Simulation summary

We ran rev-vdW-DF2 on atomic Cl adsorbed on Mo(110) precovered with 7.1 Cl per nm² (1.12 nm² cell) (remark: this method missed its lab check on clean surfaces; the layer rearranges into a higher form than its reference, and a lower one may exist) and found that its adsorption energy (negative values indicate binding) is -3.55 eV and its ΔE_ads relative to the clean surface (positive = weaker adsorption) is 0.87 eV.

When monoclinic (P21/c) HfO2 with Zr on 25% of the cation sites, with the dopants filling adjacent cation planes in turn, normal to the polar phase's c axis (stress-free, Hf24Zr8O64 cell) is calculated with r²SCAN, the orientationally averaged static dielectric constant, clamped cell is 18.2, the smallest principal value of εr^S (static) is 15.0, the middle eigenvalue of the static dielectric tensor at fixed strain is 18.9 and the ε_max^S (static, largest principal value) is 20.8.

We ran RPBE//rev-vdW-DF2 on an overlayer of C atoms on HfSi(210) (Si termination, b < c < a) (surface cell area 1.07 nm²) (remark: not checked against measurements; the surface itself rearranges) and found that its mean formation energy per adsorbate at 0.9 per nm², against CH₄(g) and H₂(g) is 2.54 eV, its mean formation energy per adsorbate at 3.7 per nm², against CH₄(g) and H₂(g) is 2.50 eV, its mean formation energy per adsorbate at 5.6 per nm², against CH₄(g) and H₂(g) is 2.44 eV, its mean formation energy per adsorbate at 7.5 per nm², against CH₄(g) and H₂(g) is 2.44 eV, its mean formation energy per adsorbate at 8.4 per nm², against CH₄(g) and H₂(g) is 2.44 eV and its mean formation energy per adsorbate at 11.2 per nm², against CH₄(g) and H₂(g) is 2.54 eV.

We ran CCSD(T)//ωB97X-D3(BJ) on the AlH(OH₂)⁺ + H + 2e⁻ channel in electron ionization of gaseous AlH₂(OH₂) (remark: not checked against measurements) and found that its thermodynamic threshold (T = 0 K) is 9.15 eV.

We ran HSE06 on r2SCAN geometries on an O atom (bonded to 2 Ga and 1 Zn; 3.12 Å from the defect) at an O vacancy (charge +2; the missing O was bonded to 1 Ga and 2 Zn; nearest metals Zn at 1.9 Å, Ga at 2.4 Å, Zn at 2.5 Å, Ga at 2.8 Å and Zn at 3.6 Å) in amorphous oxide with a metal composition of In:Ga:Zn = 1:3:6 (remark: such values missed their lab check; a learned potential made the glass) and found that its C_Q(¹⁷O) is 4.96 MHz.

We ran r2SCAN+rVV10 on I_Se in GeAsSe [Pnna] and found that its Bader charge on I for defect charge state q = +1 is -0.18 e and its Bader charge on I for defect charge state q = -1 is -0.29 e.

We ran ωB97M-V//ωB97X-D3(BJ) on gaseous Fe(CO)4(NH3) (name: amminetetracarbonyliron) (remark: not checked against measurements; the double hybrid and the other functionals disagree) and found that its IP_vert is 7.30 eV and its adiabatic electron affinity (AEA) with the anion as a loose complex of fragments is 1.25 eV.

We ran PBE0-D3(BJ)//ωB97X-D3(BJ) on the gas-phase dissociative ionization e⁻ + Se(SiMe3)Cl → Se(SiMe3)⁺ + Cl + 2 e⁻ (remark: not checked against measurements) and found that its thermodynamic threshold (T = 0 K) is 11.04 eV.

We ran r²SCAN on an In atom (bonded to 6 O; 2.72 Å from the defect) at interstitial H (charge +1; as a hydroxyl; nearest metals Zn at 2.4 Å, In at 2.6 Å, In at 2.7 Å, Ga at 2.9 Å and In at 3.4 Å) in InGaZnO₄ (amorphous, low density, 5.53 g/cm³) (remark: such values missed their lab check, which had only other elements; a learned potential made the glass; includes a lasting rearrangement of the glass) and found that its nuclear quadrupole interaction constant C_Q(¹¹⁵In) is 299 MHz and its EFG asymmetry parameter η is 0.80.

When the Cᵢ–Al_Si complex in c-Si (charge 0, spin 1/2, about C2v symmetry, nucleus: Si with 1 C at 1.82 Å and 3 Si at 2.33 to 2.46 Å, 1.82 Å from the atom with the most spin, mean of 2 alike) is calculated with r2SCAN on HSE06 geometries, the Voronoi spin population of the atom is 0.006 electrons.

When Bᵢ in monoclinic HfO₂ (charge 0, spin 1/2, about C1 symmetry, nucleus: O with 1 B at 1.48 Å and 3 Hf at 2.10 to 2.21 Å, 1.48 Å from the atom with the most spin) is calculated with HSE (remark: this charge is never the stable one), the local p-channel spin population (PAW-sphere projection) is 0.017 electrons.

We ran rev-vdW-DF2 on H₂(ads) → 2 H(ads) on Rh(111) with 6.0 preadsorbed I atoms per nm² (surface cell area 1.01 nm²) (remark: not checked against measurements) and found that its reaction energy for separately adsorbed reactants and products is -0.34 eV.

We ran optB88-vdW//rev-vdW-DF2 on CCH₂CH₂C* → CCH₂CHC* + H* on Ir(111) (remark: not checked against measurements) and found that its reaction energy for separately adsorbed reactants and products is 0.35 eV.

We ran ωB97M-V//ωB97X-D3(BJ) on the reaction GeF₂(OH)₂(g) + e⁻ → GeF(OH)₂(g) + F⁻(g) (remark: not checked against measurements) and found that its thermodynamic threshold (T = 0 K) is 2.02 eV.

When B_O in alpha-Al₂O₃ [R3̄c] is calculated with r²SCAN, the shortest B–O bond length, q = +1 is 1.62 Å, the B off-site displacement, q = +1 is 1.03 Å, the shortest B–Al bond length, q = -3 is 1.85 Å and the B off-site displacement, q = -3 is 0.04 Å.

When B substituting for Si at the coincidence interface of B20 CoSi(001) with Ti-terminated TiN(111) (solute occupying the most open Si site, one per 1.15 nm², surface cells matched 6:15, rotated by 0°, TiN strained 1.5% and -2.4%) is calculated with r²SCAN (remark: not checked against measurements; an idealized interface, with no sites tried inside the TiN; the host has moments that may be an artifact; the interface was relaxed in a higher electronic state), the solute segregation energy, referenced to a substitutional site in bulk CoSi (negative values favour segregation) is -0.12 eV.

We ran r2SCAN+rVV10 on the reaction [C4H12NSi]* + HfCp(NMe2)3 → NMe2* + [C4H12NSi]Hf(C5H5)(NMe2)2* (HfCp(NMe2)3 = (cyclopentadienyl)tris(dimethylamido)hafnium) at a full inhibitor layer of bis(dimethylamino)dimethylsilane (bound by SiMe2(NMe2)2 → SiC4H12N* + C2H6N*; 1.3 per nm²) on pristine W(110) (1.48 nm² supercell) (remark: not checked against measurements; from a constrained structure, not a true saddle) and found that its apparent barrier (transition state vs. separated reactants) is 3.18 eV and its Ea from the adsorbed state is 3.94 eV.

We ran HSE06-D3(BJ)//r2SCAN+rVV10 on the reaction Hf(OtBu)4 → Hf(OtBu)3* + OtBu* (with further changes of bonds; Hf(OtBu)4 = tetrakis(tert-butoxo)hafnium) on Cu₂O(100) surface bearing 5.6 bridging OH groups per nm², representing the native oxide of copper (1.43 nm² supercell) (remark: r2SCAN+rVV10 missed its lab check on barriers; crowded by its periodic images) and found that its apparent barrier (transition state vs. separated reactants) is -0.82 eV.

When the reactant complex of the gas-phase reaction HN(CH3)2 + Si(O)(OSiH3)2 → Si(OH)(OSiH3)2(N(CH3)2) (singlet; second reactant: a molecular model of a silanone, which is an Si=O; surface modeled: silica) is calculated with ωB97X-D3(BJ), the entropy with respect to the infinitely separated reactants (298 K, 1 bar) is -179.1 J/(mol K) and the Hirshfeld fragment charge (first reactant) is 0.45 e.

When the reaction [C2H2N3]* + HfCp(NMe2)3 → NMe2* + [C2H2N3]Hf(C5H5)(NMe2)2 (HfCp(NMe2)3 = (cyclopentadienyl)tris(dimethylamido)hafnium) at a full inhibitor layer of 1,2,4-triazole (bound by triazole + OH* → C2H2N3* + H2O; 3.4 per nm²) on a-SiO₂ slab with 4.1 surface OH per nm² (1.45 nm² supercell) is calculated with r2SCAN+rVV10 (remark: an unconfirmed saddle; one patch of a glass that a learned potential made; the slab has a lower form), the shorter reacting Hf–N bond distance at the saddle point is 2.16 Å, the larger reactive Hf-N separation at the transition state is 4.01 Å, the shorter reacting N–Si bond distance at the saddle point is 1.77 Å and the larger reactive N-Si separation at the transition state is 2.77 Å.

We ran CCSD(T)//PBE0-D3(BJ) on the gas-phase reaction SeEt2 + H2O → SeEt(OH) + C2H6 (remark: not checked against measurements) and found that its molar enthalpy of reaction, Δ_rH_m, at 298 K is 65.4 kJ mol⁻¹.

We ran LAK on Li2AuIn [F-43m] (r2SCAN structure) and found that its specific Sharvin conductance, (001) plane is 0.776 ×10¹⁵ S/m², its specific Sharvin conductance, (110) plane is 0.755 ×10¹⁵ S/m² and its specific Sharvin conductance, (111) plane is 0.771 ×10¹⁵ S/m².

We ran r2SCAN with semicore states on an O atom (bonded to 1 In, 1 Ga and 2 Zn at 1.87 to 2.17 Å) in amorphous In-Ga-Zn oxide (In:Ga:Zn = 1:4:1) (defect-free, quenched sample 2) (remark: such values missed their lab check; a learned potential made the glass) and found that its C_Q(¹⁷O) is -3.54 MHz.

When the gas-phase dissociative ionization e⁻ + In(O)Me → InMe⁺ + O + 2 e⁻ is calculated with B2GP-PLYP-D3(BJ)//ωB97X-D3(BJ) (remark: not checked against measurements), the thermodynamic threshold (T = 0 K) is 10.77 eV.